First-principles data

[vdW-DF2] CsRb3Zn2Sn2 (Pm), Ga substituting for Zn, 1 in 8 (remark: doubtful: the moment doesn't fit the electron count, so bands are partly filled on this k-mesh): calculated ε(lowest unoccupied) − ε(highest occupied) = 0.000 eV
[PBEsol] Ca3Mg2Cu2P4 (P-3m1), neutral Cu vacancy, 33-atom cell, from the pure elements: formation enthalpy = 0.62 eV